reaction Ru(chd)(CO)3* → Ru(cyclo[CH2CHCHCHCHCH])(CO)3* + H* on Ru(0001) precovered with 3.8 NH per nm², 1.59 nm² cell, chd: 1,3-cyclohexadiene
functional: rev-vdW-DF2
C-H bond length in the transition state (breaking bond): 1.41 angstrom
rigid-slab imaginary frequency at the first-order saddle point, given as a positive number: 720 cm⁻¹
q_ads(TS), net Bader charge: -1.23 e
ZPE(TS) − ZPE(reactant state): -0.20 eV